First-principles data

Crystal, Space group, Case, Functional, Remark, Result
hexagonal Ti2AlN (10-10) surface, P6_3/mmc, "top layer a half-occupied layer of N, then Ti2Al", r2SCAN, -, half the trace of the surface stress tensor (tensile positive) 0.2 N/m
orthorhombic BaSi2O2N2 (1 1 0) surface, Pbcn, "top layer SiN, then O, from the bulk band edges", r2SCAN, -, ionization potential 5.23 eV
trigonal tungsten sulfoselenide, P-3m1, S vacancy defect, r²SCAN+rVV10 with HSE06 band edges, -, "zero-phonon line (ZPL) for hole capture at q = -1 1.17 eV; lattice reorganization energy λ (h⁺ capture, initial q = -1) 0.08 eV; photoluminescence peak energy for radiative recombination of a valence-band hole with the defect in charge state -1 1.09 eV; emission bandwidth at 300 K for hole capture by a center of charge -1 0.15 eV"
La4MnOS6, P63mc, "(10-10) surface, ending in half a plane of Mn over S", r2SCAN, -, calculated surface band gap 2.12 eV
orthorhombic TbAgAs2 (0 0 1) surface, Pnma, "top layer As, then TbAgAs", r2SCAN, -, half the trace of the surface stress tensor (tensile positive) 0.4 N/m
HgxCd1−xTe (x = 0.743), F-43m, random solid solution, r²SCAN+rVV10, -, volume 34.7 Å^3/atom
trigonal Sr3Mg2Cu2As4, P-3m1, "Fe on the Mg site, in the growth that favours it most", r²SCAN with HSE06 band edges, -, E_form at the VBM (q = +1) 0.78 eV; E_form at the VBM (q = 0) 0.61 eV; E_form at the VBM (q = -1) 1.16 eV
zinc selenide, -, "interstitial As (As_i) diffusion, singly positive", HSE06, -, E_mig for 3D diffusion 0.73 eV
SrAgVO4, P21/m, "(001) surface, ending in O over Ag and V", r2SCAN, -, specific surface energy 0.81 J/m²
tetragonal LiUN2 (0 0 1) surface, I4_1/amd, "top layer N, then LiU", r2SCAN, -, half the trace of the surface stress tensor (tensile positive) 2.2 N/m
HfxZr1−xS3 (x = 0.367), P2_1/m, random solid solution, r²SCAN+rVV10, -, average hafnium–sulfur nearest-neighbour (NN) separation 2.62 Å; average zirconium–sulfur nearest-neighbour (NN) separation 2.64 Å
cubic Zr3Au2Al (1 1 0) surface, Fd-3m, "top layer a half-occupied layer of Au, then 2 Zr", r2SCAN, -, E_vac − E_F 3.57 eV
monoclinic NpSe2Cl2, C2/m, -, r²SCAN+rVV10, -, interlayer distance in the bulk crystal 6.21 Å; distance of closest approach between atoms of different layers 3.34 Å
BaAgSn3, I4mm, "(101) surface, ending in Sn over Ag", r2SCAN, -, E_vac − E_F 4.33 eV
Sc5SiSe4, I4/m, "(110) surface, ending in Se over Sc and Se", r2SCAN, -, specific surface energy 0.73 J/m²
monoclinic Ru2SeS3 (1 0 0) surface, P2_1, "top layer 2 S, then Ru, from the bulk band edges", r2SCAN, -, electron affinity 4.72 eV
Ho2O2S, P-3m1, "(0001) surface, ending in O over Ho", r2SCAN, 4f levels left out, half the trace of the surface stress tensor (tensile positive) 4.6 N/m
tetragonal Ce2PtIn8, P4/mmm, dilute limit of Nb doping, r2SCAN, it replaces Pt, solution energy referenced to the solute chemical potential at saturation 0.91 eV; relaxation volume ΔV_rel 13.5 Å³ per solute atom; impurity moment μ_imp 0.3 Bohr magnetons
cubic cuprous oxide, Pn-3m, "O vacancy defect, in the growth that favours it most", r²SCAN with HSE06 band edges, further charges may be stable, E_form at the VBM (q = 0) 0.54 eV
rhombohedral Zn2SeS, R3m, "F on the Se site, in the growth that favours it most", r²SCAN with HSE06 band edges, -, E_form at the VBM (q = +1) -0.34 eV; E_form at the VBM (q = 0) 2.12 eV; E_form at the VBM (q = -1) 3.79 eV
monoclinic ZrO2, P21/c, Ge on Zr's site next to Mg on Zr's site, PBE0, -, (4-/2-) thermodynamic transition level above the valence band edge 4.40 eV
baddeleyite-type hafnium oxide, -, complex formed by an interstitial Cu atom and Ca on the Hf site, HSE06, -, (3-/-) thermodynamic transition level above the valence band edge 5.18 eV; (3-/-) thermodynamic transition level below the conduction band edge 0.50 eV
V4OF11, P1, "(010) surface, ending in 2 F over V2F2, from the bulk band edges", r²SCAN+U, -, ionization potential 7.28 eV
tetragonal MgInAlTe4, I-4, N on the Te site, r²SCAN+rVV10 with HSE06 band edges, further charges may be stable, (-/0) thermodynamic transition level above the valence band edge 0.41 eV; (-/0) thermodynamic transition level below the conduction band edge 1.77 eV